Calculated properties

Formula & Symmetry & Method & Result \\
\hline
rhombohedral LaBiAl2O6 & R3, No. 146 & DFT-LDA & electron effective mass 0.31 m_e \\
orthorhombic TiTaAl4 & Imma, No. 74 & DFT (PBEsol) & density of states within about 0.4 eV of the Fermi level 0.471 states/eV per atom \\
rhombohedral ZrHfS4 & R-3m, No. 166 & MACE-MPA-0 (machine-learned potential) & volume 18 Å³/atom \\
CsAgO & I4/mmm & DFT (PBE) & electron effective mass 0.48 m_e \\